Simulation summary

At the PW91 level, hcp Ag (P63/mmc) (started as hcp) shows a theoretical band gap Eg of 0.0 eV. Experiment gives Ag (phase not stated) a band gap of 0 eV (a metal, no gap).
At the HSE06@PBE level, w-AlN ((0001)-plane biaxial strain: +1.5%, cell clamped out of plane) shows a theoretical band gap Eg of 5.0 eV. In the lab, unstrained AlN (adamantine, P63mc) shows a band gap of 6.2 eV (300 K).
According to PBE, Ba2OsH6 (Fm-3m) has a theoretical band gap Eg of 2.0 eV.
At the AM05 level, Ta5Al2C3 (R-3m) (under an applied pressure of 4 GPa) shows a theoretical band gap Eg of 0.0 eV.
According to PBEsol, ZrSiO4 (Ima2) has a theoretical band gap Eg of 4.5 eV. Experiment gives ZrSiO4 (phase not stated) a band gap of 6.5 eV (approximate).
According to GW (G₀W₀@PBE), MoAsF (R3m) (+0.75% strain applied along the [1-100] axis) has a theoretical band gap Eg of 1.5 eV.
According to GW (G₀W₀@PBE), TiO2 (P3221) has a theoretical band gap Eg of 5.6 eV. In the lab, TiO2 (phase not stated) shows a band gap of 3.22 eV.
At the PBE0 level, CaHF (F-43m) shows a theoretical band gap Eg of 7.3 eV.
According to PBE0, K2MgCrF6 (I4/mmm) (under an applied pressure of 2.5 GPa) has a theoretical band gap Eg of 5.1 eV.
According to GW (G₀W₀@PBE), cooperite (PtS) (+1.5% isotropic strain within the (100) plane) has a theoretical band gap Eg of 0.9 eV. Experimentally, unstrained PtS (P42/mmc) has an optical gap of 0.8 eV (298 K).
According to PBE, HfV3Si4 (Pmm2) (-1% isotropic strain within the (100) plane) has a theoretical band gap Eg of 0.0 eV.
According to LDA, Sb2S3 (R-3m) (remark: doubtful: the gap is so narrow that the bands may be crossed or inverted) has a theoretical band gap Eg of 0.1 eV. As measured, Sb2S3 (Pnma) has a band gap of 1.7 eV (0 K).